First-principles data

gaseous MgCl(NHMe), name: chloro(methylamido)magnesium by ωB97M-V//ωB97X-D3(BJ) -> Mg 3s AO contribution to the excess-electron MO (optimized anion) 58 %, Cl 3p AO contribution to the excess-electron MO (optimized anion) 5 %, weight of the relaxed anion's excess-electron orbital outside the span of the occupied free-atom shells 29 %, r$_{rms}$ (added-electron orbital, anion at its optimized geometry) 2.5 Å
gaseous Mg(SiH3)2, name: bis(silyl)magnesium by ωB97M-V//ωB97X-D3(BJ) -> Mg 3s AO contribution to the excess-electron MO (optimized anion) 43 %, Si 3p AO contribution to the excess-electron MO (optimized anion) 16 %, Si 3s AO contribution to the excess-electron MO (optimized anion) 9 %, H 1s AO contribution to the excess-electron MO (optimized anion) 4 %, weight of the relaxed anion's excess-electron orbital outside the span of the occupied free-atom shells 29 %, r$_{rms}$ (added-electron orbital, anion at its optimized geometry) 2.7 Å